{"formula": "tetragonal Ga1 Pd1 Ru1 Zr1", "sg": "I-4m2", "case": "neutral vacant Ru site, 32-atom supercell", "xc": "r²SCAN", "mean radial shift ⟨Δr⟩ of the defect's first neighbours (negative if inward) [Å]": 0.006, "largest atomic shift in the host crystal [Å]": 0.071}